Simulation summary

The etch step (*O)3Si(OH) + H2O(g) → (*O)2Si(OH)2 + *OH (H2O breaking the Si-O back bond, with a neighbouring group of the surface as the proton's relay) on a-SiO₂ (4.1 OH/nm²) (Si center with Si-O distances of 1.59, 1.62, 1.64 and 1.65 Å before reaction, 1.65 Å bond cleaved, 1.45 nm² simulation cell) was studied in r2SCAN+rVV10 (remark: one patch of a glass that a learned potential made; one site of one small amorphous model; the surface is metastable, as it has a lower form), where its lower bound on the transition state's imaginary frequency equals 815 cm-1.
Within r2SCAN+rVV10, the etch step (*N)3SiF + HF(g) + HF(g) → (*N)2SiF2 + *NH + HF(g) (HF breaking the Si-N back bond, with a second HF as the proton's relay) on a-Si₃N₄ with coverages of 4.3 nm⁻² for F and 4.3 nm⁻² for NH (central Si with r(Si–F) = 1.58 Å and r(Si–N) = 1.73, 1.77, 1.80 Å before reaction, scissile bond 1.80 Å, A_cell = 1.16 nm²) (remark: one patch of a glass that a learned potential made; one site of one small amorphous model; the surface is metastable, as it has a lower form; so low a frequency is only rough) is found to have a lower bound on the transition state's imaginary frequency of 189 cm-1.